Relaxed structures from a DFT study of SiHCl2 adsorbed on Si-terminated Mo3Si(110) precovered with 7.4 Br per nm²

They can include metastable forms and reference structures, such as a clean host or a free molecule. Learned potentials proposed many of the starting structures, and made any amorphous part.

A slab (Br10Cl2HMo48Si25), relaxed in rev-vdW-DF2 with the first 32 atoms held:
86
Lattice="11.9807 0 0 -3.9936 11.2955 0 0 0 25" pbc="T T F"
Si 5.99 0 6
Si 9.984 1.412 6
Si 1.997 2.824 6
Si 5.99 4.236 6
Si -1.997 5.648 6
Si 1.997 7.06 6
Si 5.99 8.472 6
Si -1.997 9.884 6
Mo 0.499 0.706 6.865
Mo 3.494 0.706 6.865
Mo -0.499 3.53 6.865
Mo 8.486 3.53 6.865
Mo 4.493 6.354 6.865
Mo 7.488 6.354 6.865
Mo 0.499 9.178 6.865
Mo 3.494 9.178 6.865
Mo 7.987 0.706 7.729
Mo 5.99 2.118 7.729
Mo 3.994 3.53 7.729
Mo 1.997 4.942 7.729
Mo 0 6.354 7.729
Mo -1.997 7.766 7.729
Mo 7.987 9.178 7.729
Mo 5.99 10.589 7.729
Mo 1.498 2.118 8.594
Mo 10.483 2.118 8.594
Mo 6.489 4.942 8.594
Mo 9.485 4.942 8.594
Mo 2.496 7.766 8.594
Mo 5.491 7.766 8.594
Mo -1.498 10.589 8.594
Mo 1.498 10.589 8.594
Si 3.999 1.418 9.441
Si 7.981 2.828 9.418
Si -0.013 4.242 9.436
Si 8.001 7.048 9.426
Si 0.007 8.461 9.426
Si 3.997 9.898 9.439
Si 7.986 11.286 9.447
Si 3.991 5.664 9.451
Mo 9.45 0.65 10.327
Mo 6.539 0.789 10.299
Mo 5.408 3.453 10.342
Mo 2.541 3.623 10.304
Mo -2.535 9.094 10.307
Mo 6.532 9.239 10.326
Mo 1.413 6.258 10.369
Mo -1.398 6.446 10.374
Mo 2.006 0.726 11.098
Mo -0.003 2.123 11.146
Mo 9.98 3.516 11.148
Mo 7.967 4.933 11.068
Mo 4.021 7.78 11.11
Mo 1.999 9.167 11.103
Mo -0.005 10.588 11.144
Mo 5.988 6.363 11.153
Mo 7.617 2.268 12.044
Mo 8.34 7.643 12.023
Mo 3.618 5.035 12.13
Mo 4.448 10.462 12.063
Mo 7.541 10.72 12.058
Mo 4.393 1.96 12.185
Mo 0.317 4.717 12.231
Mo -0.307 8.045 12.231
Si 6.044 0.023 12.642
Si 2.053 2.886 12.636
Si 5.954 4.205 12.714
Si 9.915 5.63 12.653
Si 2.032 7.084 12.665
Si -2.032 9.887 12.668
Si 9.957 1.349 12.857
Si 6.022 8.544 12.863
Br 8.812 6.595 14.495
Br 7.199 3.28 14.566
Br 3.095 6.192 14.562
Br 3.189 10.524 14.573
Br -3.151 10.635 14.588
Br -0.028 4.752 14.736
Br -0.112 8.33 14.752
Br 4.208 1.256 14.938
Br 10.207 1.631 15.131
Br 5.876 8.278 15.157
H 1.872 3.22 15.403
Si 2.903 2.579 16.256
Cl 4.125 3.953 17.144
Cl 2.078 1.365 17.668

A slab (Br10Cl2HMo48Si25), relaxed in rev-vdW-DF2 with the first 32 atoms held:
86
Lattice="11.9807 0 0 -3.9936 11.2955 0 0 0 25" pbc="T T F"
Si 5.99 0 6
Si 9.984 1.412 6
Si 1.997 2.824 6
Si 5.99 4.236 6
Si -1.997 5.648 6
Si 1.997 7.06 6
Si 5.99 8.472 6
Si -1.997 9.884 6
Mo 0.499 0.706 6.865
Mo 3.494 0.706 6.865
Mo -0.499 3.53 6.865
Mo 8.486 3.53 6.865
Mo 4.493 6.354 6.865
Mo 7.488 6.354 6.865
Mo 0.499 9.178 6.865
Mo 3.494 9.178 6.865
Mo 7.987 0.706 7.729
Mo 5.99 2.118 7.729
Mo 3.994 3.53 7.729
Mo 1.997 4.942 7.729
Mo 0 6.354 7.729
Mo -1.997 7.766 7.729
Mo 7.987 9.178 7.729
Mo 5.99 10.589 7.729
Mo 1.498 2.118 8.594
Mo 10.483 2.118 8.594
Mo 6.489 4.942 8.594
Mo 9.485 4.942 8.594
Mo 2.496 7.766 8.594
Mo 5.491 7.766 8.594
Mo -1.498 10.589 8.594
Mo 1.498 10.589 8.594
Si 4.001 1.41 9.421
Si 7.973 2.827 9.417
Si 4.005 5.642 9.422
Si 7.998 7.059 9.41
Si -0.008 8.467 9.438
Si 7.985 11.278 9.431
Si 0.01 4.247 9.453
Si 3.985 9.9 9.452
Mo 9.444 0.659 10.331
Mo 2.554 3.615 10.332
Mo -1.433 6.418 10.331
Mo -2.543 9.097 10.319
Mo 6.521 9.248 10.32
Mo 6.535 0.801 10.36
Mo 5.421 3.414 10.378
Mo 1.445 6.299 10.354
Mo 2 0.71 11.091
Mo -0.018 2.109 11.094
Mo 7.982 4.933 11.073
Mo 5.989 6.38 11.085
Mo 3.988 7.778 11.14
Mo 1.982 9.14 11.115
Mo 0.002 10.579 11.146
Mo 9.99 3.524 11.153
Mo 3.599 5.16 12.018
Mo 8.321 7.598 12.012
Mo 7.558 10.72 12.044
Mo 7.67 2.353 12.116
Mo 0.402 4.843 12.116
Mo 4.467 10.484 12.063
Mo 4.301 1.842 12.205
Mo -0.428 7.897 12.225
Si 1.963 2.788 12.653
Si 6.019 4.266 12.668
Si -1.92 5.69 12.726
Si -1.985 9.822 12.688
Si 2.002 11.25 12.675
Si 6.02 8.542 12.845
Si 10.033 1.376 12.855
Si 1.973 7.089 12.871
Br 8.461 6.248 14.406
Br 4.74 5.075 14.456
Br 3.302 10.684 14.519
Br -3.149 10.792 14.477
Br 7.434 2.852 14.596
Br 1.141 3.852 14.56
Br 4.133 1.682 14.711
Si -0.809 8.037 14.846
Br 10.4 1.626 15.118
Br 2.537 7.321 15.067
Br 5.961 8.428 15.145
H -2.185 8.375 15.284
Cl 0.199 9.655 15.734
Cl -0.499 6.371 16.112

A slab (Br10Cl2HMo48Si25), relaxed in rev-vdW-DF2 with the first 32 atoms held:
86
Lattice="11.9807 0 0 -3.9936 11.2955 0 0 0 25" pbc="T T F"
Si 5.99 0 6
Si 9.984 1.412 6
Si 1.997 2.824 6
Si 5.99 4.236 6
Si -1.997 5.648 6
Si 1.997 7.06 6
Si 5.99 8.472 6
Si -1.997 9.884 6
Mo 0.499 0.706 6.865
Mo 3.494 0.706 6.865
Mo -0.499 3.53 6.865
Mo 8.486 3.53 6.865
Mo 4.493 6.354 6.865
Mo 7.488 6.354 6.865
Mo 0.499 9.178 6.865
Mo 3.494 9.178 6.865
Mo 7.987 0.706 7.729
Mo 5.99 2.118 7.729
Mo 3.994 3.53 7.729
Mo 1.997 4.942 7.729
Mo 0 6.354 7.729
Mo -1.997 7.766 7.729
Mo 7.987 9.178 7.729
Mo 5.99 10.589 7.729
Mo 1.498 2.118 8.594
Mo 10.483 2.118 8.594
Mo 6.489 4.942 8.594
Mo 9.485 4.942 8.594
Mo 2.496 7.766 8.594
Mo 5.491 7.766 8.594
Mo -1.498 10.589 8.594
Mo 1.498 10.589 8.594
Si 0.024 0 9.431
Si 4 1.427 9.425
Si 7.981 2.829 9.413
Si 3.98 5.615 9.441
Si 8.001 7.075 9.419
Si -0.021 8.479 9.405
Si 4.009 9.89 9.447
Si 0.003 4.24 9.459
Mo 9.449 0.646 10.34
Mo 6.562 0.767 10.305
Mo 1.454 6.299 10.329
Mo -1.446 6.437 10.323
Mo 6.559 9.257 10.325
Mo 5.438 3.469 10.363
Mo 2.519 3.585 10.39
Mo -2.572 9.087 10.407
Mo 2.012 0.735 11.134
Mo 9.988 3.502 11.102
Mo 7.995 4.952 11.101
Mo 5.998 6.377 11.092
Mo 3.969 7.756 11.091
Mo 1.989 9.155 11.124
Mo 0 10.589 11.071
Mo -0.001 2.12 11.17
Mo 4.367 1.956 12.042
Mo 7.623 2.26 12.012
Mo -0.34 7.933 12.026
Mo 0.467 4.854 12.083
Mo 3.578 5.142 12.088
Mo 4.398 10.478 12.091
Mo 7.6 10.8 12.056
Mo 8.289 7.494 12.205
Si 9.984 5.614 12.648
Si 5.962 8.459 12.649
Si 5.994 4.295 12.729
Si -1.972 9.946 12.725
Si 2.078 11.266 12.658
Si 9.944 1.4 12.834
Si 2.049 2.882 12.921
Si 1.983 7.052 12.857
Br 4.887 0.73 14.5
Br 7.275 3.27 14.469
Br 4.664 5.492 14.486
Br -0.742 8.78 14.479
Br -3.5 10.825 14.533
Br -0.875 5.042 14.599
Br 5.052 9.429 14.563
Br 8.098 7.256 14.727
Br 9.882 1.54 15.125
Br 2.173 7.534 15.126
Si 2.095 3.299 15.365
H 1.898 4.765 15.481
Cl 3.814 2.893 16.474
Cl 0.665 2.435 16.579

A slab (Br10Cl2HMo48Si25), relaxed in rev-vdW-DF2 with the first 32 atoms held:
86
Lattice="11.9807 0 0 -3.9936 11.2955 0 0 0 25" pbc="T T F"
Si 5.99 0 6
Si 9.984 1.412 6
Si 1.997 2.824 6
Si 5.99 4.236 6
Si -1.997 5.648 6
Si 1.997 7.06 6
Si 5.99 8.472 6
Si -1.997 9.884 6
Mo 0.499 0.706 6.865
Mo 3.494 0.706 6.865
Mo -0.499 3.53 6.865
Mo 8.486 3.53 6.865
Mo 4.493 6.354 6.865
Mo 7.488 6.354 6.865
Mo 0.499 9.178 6.865
Mo 3.494 9.178 6.865
Mo 7.987 0.706 7.729
Mo 5.99 2.118 7.729
Mo 3.994 3.53 7.729
Mo 1.997 4.942 7.729
Mo 0 6.354 7.729
Mo -1.997 7.766 7.729
Mo 7.987 9.178 7.729
Mo 5.99 10.589 7.729
Mo 1.498 2.118 8.594
Mo 10.483 2.118 8.594
Mo 6.489 4.942 8.594
Mo 9.485 4.942 8.594
Mo 2.496 7.766 8.594
Mo 5.491 7.766 8.594
Mo -1.498 10.589 8.594
Mo 1.498 10.589 8.594
Si 3.997 1.413 9.41
Si 0.008 4.255 9.446
Si 3.983 5.646 9.398
Si 7.992 7.055 9.407
Si 4.002 9.897 9.444
Si 7.976 11.291 9.403
Si 7.987 2.813 9.452
Si -0.002 8.452 9.454
Mo 6.549 0.767 10.32
Mo 5.458 3.419 10.31
Mo 2.535 3.636 10.326
Mo -2.53 9.072 10.319
Mo 6.53 9.281 10.332
Mo 9.425 0.652 10.365
Mo 1.442 6.298 10.396
Mo -1.441 6.41 10.39
Mo 1.991 0.701 11.035
Mo 5.992 6.332 11.043
Mo -0.019 2.121 11.119
Mo 9.977 3.531 11.149
Mo 7.986 4.915 11.127
Mo 3.996 7.771 11.111
Mo 0.012 10.596 11.132
Mo 2.007 9.194 11.164
Mo 4.392 1.939 12.024
Mo 3.645 5.165 12.004
Mo 8.372 7.544 11.999
Mo 7.6 10.813 12.008
Mo 0.39 4.763 12.201
Mo -0.387 7.947 12.19
Mo 4.404 10.459 12.162
Mo 7.523 2.172 12.289
Si 1.962 2.778 12.629
Si -1.984 9.901 12.641
Si 6.017 4.153 12.69
Si 5.97 8.425 12.653
Si 5.997 0.032 12.764
Si 9.916 5.576 12.848
Si 2.076 7.133 12.841
Si 9.985 1.479 12.864
Br 4.713 5.106 14.432
Br 7.256 7.575 14.443
Br 3.162 2.043 14.495
Br -3.228 10.665 14.471
Br 0.702 4.705 14.688
Br -0.676 8.147 14.703
Br 4.876 10.031 14.651
Si 7.234 1.734 14.799
Br 10.674 1.874 15.03
Br 9.325 5.128 15.021
Br 2.58 7.551 15.037
Cl 1.725 11.25 15.058
H 8.22 1.027 15.642
Cl 6.426 2.992 16.263

A slab (Br10Cl2HMo48Si25), relaxed in rev-vdW-DF2 with the first 32 atoms held:
86
Lattice="11.9807 0 0 -3.9936 11.2955 0 0 0 25" pbc="T T F"
Si 5.99 0 6
Si 9.984 1.412 6
Si 1.997 2.824 6
Si 5.99 4.236 6
Si -1.997 5.648 6
Si 1.997 7.06 6
Si 5.99 8.472 6
Si -1.997 9.884 6
Mo 0.499 0.706 6.865
Mo 3.494 0.706 6.865
Mo -0.499 3.53 6.865
Mo 8.486 3.53 6.865
Mo 4.493 6.354 6.865
Mo 7.488 6.354 6.865
Mo 0.499 9.178 6.865
Mo 3.494 9.178 6.865
Mo 7.987 0.706 7.729
Mo 5.99 2.118 7.729
Mo 3.994 3.53 7.729
Mo 1.997 4.942 7.729
Mo 0 6.354 7.729
Mo -1.997 7.766 7.729
Mo 7.987 9.178 7.729
Mo 5.99 10.589 7.729
Mo 1.498 2.118 8.594
Mo 10.483 2.118 8.594
Mo 6.489 4.942 8.594
Mo 9.485 4.942 8.594
Mo 2.496 7.766 8.594
Mo 5.491 7.766 8.594
Mo -1.498 10.589 8.594
Mo 1.498 10.589 8.594
Si 4.003 1.388 9.427
Si 7.979 2.803 9.416
Si 0 4.256 9.428
Si 3.989 5.64 9.446
Si 8.003 7.067 9.424
Si 0.001 8.459 9.421
Si 3.972 9.895 9.421
Si 11.97 0.001 9.453
Mo 9.41 0.631 10.347
Mo 5.433 3.439 10.317
Mo 2.531 3.592 10.325
Mo 1.462 6.291 10.339
Mo -2.546 9.12 10.325
Mo 6.525 9.241 10.328
Mo 6.56 0.788 10.401
Mo -1.428 6.439 10.35
Mo 1.995 0.707 11.145
Mo 0.041 2.145 11.104
Mo 9.993 3.518 11.106
Mo 7.966 4.934 11.064
Mo 5.989 6.382 11.086
Mo 4.015 7.783 11.136
Mo 1.974 9.141 11.139
Mo -0.042 10.538 11.122
Mo 4.326 1.942 12.021
Mo 3.556 5.037 12.05
Mo 8.368 7.661 12.029
Mo 4.341 10.38 12.106
Mo 7.573 10.669 12.057
Mo 7.684 2.413 12.184
Mo 0.411 4.836 12.165
Mo -0.377 7.897 12.165
Si 5.995 4.271 12.645
Si 10.016 1.441 12.658
Si 9.999 5.569 12.655
Si 1.938 11.228 12.692
Si 2.087 7.03 12.813
Si -2.056 9.858 12.838
Si 1.999 2.865 12.856
Si 6.043 8.488 12.855
Br 8.578 6.342 14.367
Br 11.052 0.572 14.524
Br 4.786 0.986 14.479
Br 4.813 4.812 14.567
Br 3.881 10.626 14.578
Br 7.825 2.718 14.692
Si 0.259 5.241 14.668
Cl -0.441 7.447 14.669
Br 2.73 7.563 14.946
Br -2.006 10.178 15.111
Br 1.902 2.56 15.153
Br 6.135 8.246 15.157
H 1.364 5.429 15.634
Cl -1.173 4.299 15.871

A slab (Br10Mo48Si24), relaxed in rev-vdW-DF2 with the first 32 atoms held:
82
Lattice="11.9807 0 0 -3.9936 11.2955 0 0 0 25" pbc="T T F"
Si 5.99 0 6
Si 9.984 1.412 6
Si 1.997 2.824 6
Si 5.99 4.236 6
Si -1.997 5.648 6
Si 1.997 7.06 6
Si 5.99 8.472 6
Si -1.997 9.884 6
Mo 0.499 0.706 6.865
Mo 3.494 0.706 6.865
Mo -0.499 3.53 6.865
Mo 8.486 3.53 6.865
Mo 4.493 6.354 6.865
Mo 7.488 6.354 6.865
Mo 0.499 9.178 6.865
Mo 3.494 9.178 6.865
Mo 7.987 0.706 7.729
Mo 5.99 2.118 7.729
Mo 3.994 3.53 7.729
Mo 1.997 4.942 7.729
Mo 0 6.354 7.729
Mo -1.997 7.766 7.729
Mo 7.987 9.178 7.729
Mo 5.99 10.589 7.729
Mo 1.498 2.118 8.594
Mo 10.483 2.118 8.594
Mo 6.489 4.942 8.594
Mo 9.485 4.942 8.594
Mo 2.496 7.766 8.594
Mo 5.491 7.766 8.594
Mo -1.498 10.589 8.594
Mo 1.498 10.589 8.594
Si 3.987 1.421 9.43
Si 7.97 2.833 9.421
Si 0.012 4.224 9.437
Si 4.003 5.648 9.441
Si 7.992 7.064 9.421
Si 0.001 8.463 9.429
Si 3.999 9.894 9.441
Si 7.984 11.278 9.438
Mo 9.443 0.639 10.324
Mo 6.532 0.796 10.313
Mo 1.456 6.255 10.332
Mo -1.425 6.429 10.323
Mo -2.538 9.101 10.317
Mo 6.529 9.234 10.334
Mo 5.389 3.445 10.37
Mo 2.586 3.625 10.371
Mo 1.998 0.71 11.11
Mo -0.028 2.095 11.103
Mo 9.978 3.51 11.136
Mo 8 4.949 11.064
Mo 2 9.176 11.072
Mo 0.005 10.594 11.142
Mo 5.995 6.369 11.152
Mo 4.007 7.775 11.158
Mo 7.632 2.254 12.028
Mo 8.368 7.619 12.046
Mo 0.34 4.783 12.079
Mo -0.398 7.944 12.09
Mo 4.449 10.466 12.064
Mo 7.555 10.714 12.07
Mo 4.303 1.859 12.237
Mo 3.678 5.188 12.245
Si 1.956 2.798 12.668
Si 6.037 4.257 12.663
Si -1.975 5.659 12.687
Si 1.993 7.081 12.671
Si -2.004 9.824 12.703
Si 2.027 11.292 12.667
Si 9.958 1.338 12.854
Si 6.04 8.54 12.867
Br 7.157 3.342 14.507
Br 0.854 3.747 14.531
Br 8.914 6.646 14.582
Br 0.721 7.691 14.603
Br 3.163 10.593 14.585
Br -3.154 10.663 14.589
Br 4.115 1.637 14.756
Br 3.863 5.281 14.752
Br 10.104 1.618 15.141
Br 5.806 8.259 15.131
